harmonic transition-state theory on RPBE//rev-vdW-DF2 gives the reaction Ni(CH2CHCH2)* → Ni* + CH2CHCH2* on Si-terminated NiSi2(111) precovered with 15.6 Ni per nm² (periodic surface cell of 1.15 square nanometres) (remark: the saddle has no imaginary mode on a rigid slab; DFT didn't follow the whole path) a log10 of the forward rate coefficient in s⁻¹ at 200 °C of -2.9, a log10 of the forward rate coefficient in s⁻¹ at 300 °C of -0.3, a log10 of the forward rate coefficient in s⁻¹ at 400 °C of 1.5 and a base-10 logarithm of the per-site reverse rate constant in s⁻¹ at 300 °C and unit coverages of 6.5.
ωB97X-V predicts that the complex of CoCl(CO)3 with SiCl3CH2CHCH2 formed when Co(CH2CHCH2)(CO)3 and SiCl4 exchange ligands in the gas phase (singlet state) has a distance between the Co and C atoms whose bond is broken in the reaction of 2.11 angstrom, a Mayer bond order of the reaction's scissile Co–C bond of 1.09, a distance between the Si and Cl atoms whose bond is broken in the reaction of 4.89 angstrom, a Mayer bond order of the reaction's scissile Si–Cl bond of 0.00, a distance between the Co and Cl atoms that become bonded in the reaction of 2.26 angstrom and a cobalt-chlorine bond order from Mayer analysis for the bond that the reaction forms of 0.88.
r2SCAN+rVV10 gives NiAl(110) + 8.7 O/nm² (adsorbed on the bare surface) (in-plane supercell area: 0.92 nm2) (remark: a rebuilt layer, which a real surface needn't reach; this method missed its lab check on level shifts) a shift in work function (ΔΦ) caused by the surface modification of 0.62 eV.
optB88-vdW on rev-vdW-DF2 geometries gives an ordered monolayer of the thiol C11H24OS (R-SH → RS* + ½ H2, R = 11-hydroxyundecyl) on unmodified nickel (111) (remark: not checked against measurements; a small difference, which magnifies errors) a ΔE per added molecule (3.85 → 4.81 molecules/nm², ΔE < 0 favorable) of -2.8 eV and a ΔE per added molecule (4.81 → 5.50 molecules/nm², ΔE < 0 favorable) of -3.2 eV.